[LAK] W2Co3Cu2Ni intermetallic (C2, #5) (remark: doubtful: it includes the strain energy of another functional's geometry): energy of formation = 0.41 eV per atom
[HSE06] Hf3CP (Cmcm, #63) (remark: doubtful: it includes the strain energy of another functional's geometry): energy of formation = -1.14 eV per atom
[PET-OMat-S (machine-learned potential)] Ta2VFe intermetallic (Pm-3m, #221): energy of formation = -0.11 eV per atom
[LDA] Ba2Al intermetallic (P-62m, #189) (remark: doubtful: it includes the strain energy of another functional's geometry): energy of formation = -0.03 eV per atom
[r2SCAN] ordered YIn0.2Al0.8 (P4/mmm, #123): energy of formation = -0.49 eV per atom
[HSE06] Ir4Sb4Se3S (R3, #146): energy of formation = -0.67 eV per atom
[r2SCAN] YLu5Al2N2 (I4/mmm): energy of formation = -1.07 eV per atom
[PBEsol] CsCrTe2 (R-3m): energy of formation = -0.49 eV per atom
[MS1] Ca2LaInS4 (calcium lanthanum indium sulfide) (P2/m, #10): energy of formation = -1.82 eV per atom
[PBEsol] UPO4Cl (Cmcm, #63): energy of formation = -2.50 eV per atom
[r2SCAN] InYGa intermetallic (P-62m, #189): energy of formation = -0.61 eV per atom
[LDA] WTaS3Se (Pm, #6) (remark: doubtful: it includes the strain energy of another functional's geometry): energy of formation = -1.03 eV per atom
[PET-OMat-S (machine-learned potential)] In4Cr2SeS7 (Cm, #8): energy of formation = -0.55 eV per atom
[vdW-DF] BaV2F12 (barium vanadium fluoride) (P1, #1), 2D sheet, 1 layer (remark: doubtful: it includes the strain energy of another functional's geometry): energy of formation = -3.19 eV per atom
[LDA] InTi4GeN2 (P-6m2, #187) (remark: doubtful: it includes the strain energy of another functional's geometry): energy of formation = -1.45 eV per atom
[r2SCAN] K5RbAu2Br4 (C2): energy of formation = -1.46 eV per atom